AM05 run on Pb2SnSe4 (Ama2) finished: electron effective mass m* = 0.42 mₑ
DFT (PBE) run on tetragonal WO₃ (P4/nmm) (remark: doubtful) finished: electron effective mass m* = 0.25 mₑ [observed: WO3 (P21/c): electron mass 0.9 m_e (298 K, approximate value)]
DFT (LDA) run on Ge₂SSe (Pmn2₁) (remark: doubtful) finished: electron effective mass m* = 0.32 mₑ
DFT (PBE) run on Cd₄S₃Se (R3m), (0001) plane strained biaxially by -1% finished: electron effective mass m* = 0.10 mₑ
DFT (LDA) run on Mo2Se3Te (P3m1), +1.5% biaxial strain in the (0001) plane (remark: doubtful) finished: electron effective mass m* = 0.67 mₑ
DFT (PBE) run on YSc3InN5 (Cm) finished: electron effective mass m* = 0.38 mₑ
GFN1-xTB (tight binding) run on 33R-SiC (R3m) finished: electron effective mass m* = 0.58 mₑ [observed: SiC (phase not stated): electron mass 0.6 m_e]
DFT (PBEsol) run on Tl₃AsS₃ (R3m), (112̄0) plane strained biaxially by +2% finished: electron effective mass m* = 0.34 mₑ